Calculated properties

- PdCuGa (I4mm): PET-MAD-S 1.6 (machine-learned potential) elastic constant C11 128.6 GPa, elastic constant C12 131.2 GPa, elastic constant C13 119.2 GPa, elastic constant C33 183.4 GPa, elastic constant C44 62.61 GPa
- Au$_{2}$Ta$_{3}$(001) surface (No. 139), slab thickness = 7.6 Å: HSE06 calculated band gap 0.00 eV
- YNa$_{2}$KCl$_{6}$ (No. 146), selenium substitutional on chlorine ($\mathrm{Se_{Cl}}$) (site 1 of 2), 1 out of 18: HSE06 calculated widest gap near the Fermi level 3.257 eV, calculated gap between filled and empty levels 1.805 eV, net spin moment of the cell 1 μB, largest spin moment on one atom 0.716 μB
- In$_{2}$Sc$_{2}$KCs$_{3}$O$_{8}$ (No. 12): r²SCAN (remark: doubtful) hole mass (harmonic mean over directions) 1.040 m_e
- GeSi$_{4}$C$_{2}$ (No. 8), neutral silicon-site vacancy ($\mathrm{V_{Si}}$) (site 4 of 8), calculated in a cell of 42 atoms: r²SCAN largest shift of a host atom 0.488 Å
- Ni$_{6}$W$_{7}$(10-11) surface (No. 166), slab thickness = 8.1 Å: HSE06 (remark: doubtful: it includes the strain energy of another functional's geometry) surface energy 3.18 J/m²
- Al$_{2}$CaSrO$_{5}$ (No. 8): TPSSh calculated band gap 4.40 eV
- DySI (No. 59): BEEF-vdW (remark: not the ground state) magnetic moment 1.67 μB per atom
- Al$_{3}$IrNb$_{2}$ (No. 194): PBEsol density of states within about 0.4 eV of the Fermi level 0.529 states/eV per atom
- PdRbCsSe$_{2}$(100) surface (No. 44), slab thickness = 3.8 Å: r²SCAN calculated band gap 0.44 eV
- TiSn3S8 (R-3m), Br substituting for S (next to 2 Sn and 1 Ti), 1 in 16: r²SCAN lattice constant a 7.404 Å, lattice constant c 17.77 Å, mean distance from the doped site to its 3 nearest neighbours 2.853 Å, change in volume per atom 1.962 %
- Nb2VPt (P42/mmc), Hf substituting for V, 1 in 8: SOGGA11 (remark: doubtful: the cells may be in different spin or electronic states, so their differences needn't come from the stated change) net spin moment of the cell 0.005 μB
- CrMoNb$_{2}$N$_{4}$ (No. 6): r2SCAN+rVV10 density of states within about 0.4 eV of the Fermi level 0.279 states/eV per atom, largest spin moment on one atom 2.380 μB
- Ir$_{7}$Ru$_{9}$ (No. 156), silver substitutional on ruthenium ($\mathrm{Ag_{Ru}}$) (site 1 of 9), x_Ag = 3.7%: r2SCAN+SOC density of states within about 0.4 eV of the Fermi level 0.918 states/eV per atom
- baddeleyite-type TiO2 (P21/c): PBEsol+DMFT largest lasting moment of a d shell in the paramagnet 0.000 μB, largest instantaneous moment of a d shell 1.163 μB
- Hf3Si (Pm-3m), (111) surface, 12.2 Å film: LDA density of states within about 0.2 eV of the Fermi level 1.044 states/eV per atom
- CdHg3Mg2O6 (P1): r²SCAN mean distance from Cd to its 4 nearest neighbours 2.212 Å
- Ga$_{3}$In$_{2}$ScN$_{6}$ (No. 8), neutral nitrogen-site vacancy ($\mathrm{V_{N}}$) (site 1 of 6), calculated in a cell of 36 atoms: r²SCAN calculated widest gap near the Fermi level 1.881 eV, calculated gap between filled and empty levels 0.000 eV
- AgTiZr, (101) slab, approx. thickness 10 Å, Zn instead of the outermost Ag: r²SCAN density of states within about 0.2 eV of the Fermi level 0.850 states/eV per atom, spin polarisation near the Fermi level 10.14 %, largest spin moment on one atom 1.057 μB
- NiCo$_{2}$TiSi$_{2}$ (No. 31): PBEsol bulk modulus 207 GPa
- Ti2MoGa2 (P4/mbm), Ge substituting for Ga, 1 in 12: TM (remark: doubtful: it includes the strain energy of another functional's geometry) substitution energy -0.88 eV
- ScTaO4 (P2/m), neutral Ta vacancy, 24-atom cell: r2SCAN+D3(BJ) (remark: doubtful: the cell, or its vacuum, may be too small for this result) mean outward shift of the defect site's first shell of neighbours 0.458 Å, largest shift of a host atom 1.123 Å
- ScOI (No. 12), 2D sheet, 1L nanosheet: LDA ionization energy 5.92 eV
- ZnCoIr$_{2}$, (100) slab, approx. thickness 9 Å, Ni instead of the outermost Co: PBEsol magnetic moment 0.10 μB per atom
- Rh$_{5}$Y$_{2}$P$_{2}$ (No. 123), neutral phosphorus-site vacancy ($\mathrm{V_{P}}$), calculated in a cell of 36 atoms: r²SCAN mean outward shift of the defect site's first shell of neighbours -0.072 Å, largest shift of a host atom 0.127 Å
- Zn$_{3}$CdS$_{2}$Te$_{2}$ (No. 6), neutral cadmium interstitial ($\mathrm{Cd_{i}}$), calculated in a cell of 32 atoms: HSE06 calculated widest gap near the Fermi level 1.203 eV, calculated gap between filled and empty levels 1.203 eV
- BiCdRbBr$_{6}$ (No. 149): HSE06 calculated band gap 4.39 eV
- Li4SiGeS6 (Cm): N12 onset of strong absorption (10 per μm) 4.008 eV, reflectance at 589 nm 16.59 %, refractive index at 589 nm 2.373, extinction coefficient at 589 nm 0.056, refractive index at 193 nm 2.339, extinction coefficient at 193 nm 1.163
- HgZn2O3 (Fdd2): PBEsol0 (remark: doubtful) calculated widest gap near the Fermi level 1.440 eV
- Zn$_{4}$PdSc (No. 216): r2SCAN+SOC density of states within about 0.4 eV of the Fermi level 0.620 states/eV per atom
- antifluorite Mg$_{2}$Ge (No. 225), niobium substitutional on magnesium ($\mathrm{Nb_{Mg}}$), 1 out of 32: vdW-DF (remark: doubtful: the moment doesn't fit the electron count, so bands are partly filled on this k-mesh) net spin moment of the cell 1.296 μB, largest spin moment on one atom 0.891 μB
- Ni$_{6}$Pt$_{3}$Cu$_{5}$ (No. 8): PET-OMat-S (machine-learned potential) volume 12.3 Å³ per atom